Simulation summary

* orthorhombic NaGaSSe (I212121, no. 24): DFT (r2SCAN) lowest q = 0 optical phonon frequency ν_opt (minus sign if imaginary) 71.50 cm-1
* tetragonal ScZrCu2 (P4mm, no. 99): DFT (r2SCAN) lowest q = 0 optical phonon frequency ν_opt (minus sign if imaginary) 131.4 cm-1
* monoclinic CsAlSe3 (Cc, no. 9), (001) plane strained biaxially by +1.6%: B3LYP lowest q = 0 optical phonon frequency ν_opt (minus sign if imaginary) 15.35 cm-1
* Cu7Si (Fm-3m), +1% uniaxial strain along [110]: GFN1-xTB (tight binding) lowest q = 0 optical phonon frequency ν_opt (minus sign if imaginary) 33.16 cm-1
* MoFe3Si2 (P4/mmm), +1.6% uniaxial strain along [001]: DFT (PBEsol) lowest q = 0 optical phonon frequency ν_opt (minus sign if imaginary) 141.1 cm-1
* rhombohedral Pd5Ge (R32, no. 155), at the lattice parameters of Pd5Sn: hybrid DFT (HSE06) lowest q = 0 optical phonon frequency ν_opt (minus sign if imaginary) -37.99 cm-1
* cubic Mg3HgTe4 (P-43m, no. 215): DFT (PBEsol) lowest q = 0 optical phonon frequency ν_opt (minus sign if imaginary) 30.32 cm-1
* trigonal CaMoAsO6 (P312, no. 149), at the lattice parameters of BaMoAsO6: DFT (r2SCAN) lowest q = 0 optical phonon frequency ν_opt (minus sign if imaginary) -51.90 cm-1
* Y2BiO2 (I4/mmm): rev-vdW-DF2 lowest q = 0 optical phonon frequency ν_opt (minus sign if imaginary) 61.16 cm-1
* hexagonal ScPt2Al3 (P6/mmm, no. 191): PET-OMAD-S (machine-learned potential) lowest q = 0 optical phonon frequency ν_opt (minus sign if imaginary) -111.8 cm-1
* tetragonal MgCdSe2 (P4/mmm, no. 123): hybrid DFT (HSE06) lowest q = 0 optical phonon frequency ν_opt (minus sign if imaginary) 53.76 cm-1
* monoclinic C4SiGe5 (Cm, no. 8): DFT (PBEsol) lowest q = 0 optical phonon frequency ν_opt (minus sign if imaginary) 90.13 cm-1
* Ni2AuSn2 (P3m1), at 3 GPa: DFT (PBEsol) lowest q = 0 optical phonon frequency ν_opt (minus sign if imaginary) 70.85 cm-1
* BAl4As4Sb (I-4m2), +1.5% shear strain between [100] and [001]: hybrid DFT (HSE06) lowest q = 0 optical phonon frequency ν_opt (minus sign if imaginary) 60.80 cm-1
* tetragonal InBN2 (P-4m2, no. 115): PET-MAD-S 1.6 (machine-learned potential) lowest q = 0 optical phonon frequency ν_opt (minus sign if imaginary) 243.3 cm-1
* Sr3AsCl3 (Pm-3m): DFT (PBEsol) lowest q = 0 optical phonon frequency ν_opt (minus sign if imaginary) 59.57 cm-1, ε_∞ (isotropic average) 4.544, directionally averaged long-wavelength refractive index 2.132, birefringence n_∥ − n_⊥ relative to the optic axis 0.000
* rhombohedral MgCdSSe (R3m, no. 160): DFT (PBEsol) lowest q = 0 optical phonon frequency ν_opt (minus sign if imaginary) 54.30 cm-1, directionally averaged lattice thermal conductivity κ_L at room temperature 8.389 W/(m·K), lattice contribution to the thermal conductivity normal to the c axis at room temperature 9.256 W/(m·K), lattice thermal conductivity κ_L along c at room temperature 6.654 W/(m·K), average κ_L at room temperature (isotopically pure) 8.625 W/(m·K)
* monoclinic niobium diphosphide (NbP2) (C2/m, no. 12), +3.6% axial strain in the [010] direction: PET-OMat-S (machine-learned potential) lowest q = 0 optical phonon frequency ν_opt (minus sign if imaginary) 144.4 cm-1
* Ag5Sn (C2), -3% biaxial strain in the (100) plane: DFT (r2SCAN) lowest q = 0 optical phonon frequency ν_opt (minus sign if imaginary) 64.71 cm-1
* trigonal niobium subcarbide (Nb2C) (P-3m1, no. 164), -3.6% [0001] uniaxial strain, lateral dimensions fixed: DFT (r2SCAN) lowest q = 0 optical phonon frequency ν_opt (minus sign if imaginary) 158.6 cm-1
* Cu3AsS4 (P-43m), +2.4% biaxial strain in the (001) plane: PET-OMAD-S (machine-learned potential) lowest q = 0 optical phonon frequency ν_opt (minus sign if imaginary) 75.13 cm-1
* tetragonal ScPt6In (P4/mmm, no. 123): PET-OMat-S (machine-learned potential) lowest q = 0 optical phonon frequency ν_opt (minus sign if imaginary) 73.31 cm-1
* tetragonal Ba2TlNbO6 (I4/m, no. 87): hybrid DFT (HSE06) lowest q = 0 optical phonon frequency ν_opt (minus sign if imaginary) 18.40 cm-1
* indium(III) phosphide (InP), (110) plane strained biaxially by +1%: DFT (r2SCAN) lowest q = 0 optical phonon frequency ν_opt (minus sign if imaginary) 288.4 cm-1